With GGA-PBE, we obtain for orthorhombic WCrSiN in Pmm2, No. 25 a density of states within about 0.2 eV of the Fermi level of 0.546 states/eV per atom, a mean Fermi velocity of 2.655 10⁵ m/s, a spin polarisation near the Fermi level of -21.62 % and a largest spin moment on one atom of 0.297 μB.
Calculations on layered hexagonal AlN in P6_3/mmc, No. 194 (+0.75% biaxial strain parallel to (10-10)) with r2SCAN meta-GGA yield a calculated band gap of 3.95 eV. Measurements on unstrained AlN (phase not stated) find a band gap of 6.2 eV (298 K, second group's measurement, ±0.1 eV, optical absorption).
With GGA-PBEsol, we obtain for orthorhombic Al3As2P in Cmc2_1, No. 36 a hole mass (harmonic mean over directions) of 0.337 m_e, a shear modulus (Hill average) of 39.92 GPa, a Young's modulus (Hill average) of 102.1 GPa, a Poisson's ratio (Hill average) of 0.279 and a Vickers hardness (empirical estimate) of 6.028 GPa.
Calculations on rhombohedral Zn2AsF in R3m, No. 160 (at 2 GPa) with PET-OMAD-S (machine-learned potential) yield a volume of 15.6 Å³/atom.
With GGA-PBE, we obtain for a two-dimensional crystal of LiAlBr4 (at the lattice parameters of LiAlCl4) a calculated band gap of 2.83 eV.
Calculations on YGe3 in Cmcm (-1% biaxial strain in the (001) plane) with GGA-PBEsol yield a volume of 19.8 Å³/atom.
Calculations on trigonal Pb3SSeTe in P3m1, No. 156 with GGA-PBEsol yield a density of 8.210 g/cm³, a mean distance to the nearest neighbour of 3.036 Å, a lattice constant a of 4.346 Å, a lattice constant c of 10.63 Å and a mean distance from the Pb site to its first shell of neighbours of 3.052 Å.
Calculations on trigonal InGaPAs in P3m1, No. 156 (at 4 GPa) with GFN1-xTB (tight binding) yield a volume of 23.1 Å³/atom.
Calculations on MgZnGeO4 in Imma (+1% uniaxial strain along [100]) with MACE-MPA-0 (machine-learned potential) yield a volume of 11.0 Å³/atom.
Calculations on cubic PbHfO3 in Pm-3m, No. 221 with r2SCAN meta-GGA (remark: doubtful) yield a hole mass (harmonic mean over directions) of 0.512 m_e.
With PET-MAD-S 1.6 (machine-learned potential), we obtain for monoclinic Hg3Zn5Se8 in Pm, No. 6 (+2% biaxial strain parallel to (001)) an energy relative to the unstrained cell of 5.972 meV/atom and a mean in-plane stress, positive in tension of 1.865 GPa.
With GGA-PBEsol, we obtain for trigonal MnFeCo4Ni2 in P3m1, No. 156 (-2% biaxial strain parallel to (0001)) a strain normal to the (0001) plane of 1.139 %.
With r²SCAN+rVV10, we obtain for trigonal Ge2Ga2Se5 in P-3m1, No. 164 a density of states within about 0.2 eV of the Fermi level of 0.150 states/eV per atom.
With B3LYP, we obtain for monoclinic SnGeO4 in P2/c, No. 13 (-1.2% biaxial strain parallel to (100)) a calculated smallest direct gap of 3.989 eV.
With HSE06 hybrid DFT, we obtain for hexagonal MoSn2 in P6_222, No. 180 (remark: doubtful: the step to a band edge, which was taken from another method's bands, may not hold here) a calculated band gap of 0.80 eV.
Calculations on tetragonal SnSiC2 in P-4m2, No. 115 with r2SCAN meta-GGA yield a calculated smallest direct gap of 2.298 eV.